Calculated properties

Q: What does r²SCAN+rVV10 give for ScZr3C3 (P2/m, monoclinic)?
A: The atomic volume is 15 Å³ per atom.

Q: What does DFT (r2SCAN) give for Zr6GeTa2O18 (P21)?
A: The crystal elongation from the Wulff construction is 1.06 and the fractional area of the dominant set of symmetry-equivalent faces on the Wulff polyhedron is 96 %.

Q: What does DFT (r2SCAN) give for a (01-12)-oriented SrY2Rh9 surface (R-3m, rhombohedral)?
A: The γ_surf is 1.9 J/m².

Task: estimate the DFT (r2SCAN) result for GeSiB6 (Imma, orthorhombic).
Answer: electronic contribution to the dielectric constant from r2SCAN 10.41